At the r²SCAN level, LaBiO2Te (space group I4mm) (on the lattice of LaYO2Te) shows a lowest optical-branch frequency at the BZ center (negative for an imaginary mode) of 53.43 1/cm.

At the PBEsol level, NaAgH3 (space group I4/mmm, No. 139) shows a near-Fermi-level density of states (DOS, window half-width ≈ 0.2 eV) of 0.112 states/eV per atom, an arithmetic mean of the Voigt and Reuss shear moduli of 29.43 GPa, an aggregate Young's modulus Y (VRH) of 76.54 GPa, a stiffness matrix element C11 of 101.9 GPa, a stiffness matrix element C12 of 47.98 GPa and a stiffness matrix element C13 of 41.64 GPa.

At the HSE06 level, dihafnium sulfide (space group P63/mmc, No. 194) ((10-10) biaxial strain, ε_∥ = +2.4%, ε_⊥ = 0) shows a strain-induced change in total energy of 23.28 meV atom⁻¹ and a ⟨σ_∥⟩ (tension positive) of 7.564 GPa.

According to HISS, BaLaNi2As2 (space group P-3m1, No. 164) has a near-Fermi-level density of states (DOS, window half-width ≈ 0.2 eV) of 0.238 states/eV per atom.

According to TASK, Ga2Al3O8 (space group C2/m) (-1% biaxial strain in the (010) plane) has a near-Fermi-level density of states (DOS, window half-width ≈ 0.4 eV) of 0.369 states/eV per atom.

At the LDA level, AgCuCdSnSeS3 (space group P1, No. 1) (under biaxial strain of +3% in the (010) plane) shows a strain-induced change in total energy of 8.842 meV atom⁻¹ and a ⟨σ_∥⟩ (tension positive) of 2.116 GPa.

At the PBEsol level, ZnHg4SSeTe3 (space group Cm) (remark: without LO-TO splitting) shows an ω_max(Γ) of 236 1/cm.

According to PBEsol, AuAgCuZn (space group F-43m, No. 216) has a formation energy from the elements of -0.10 eV/atom.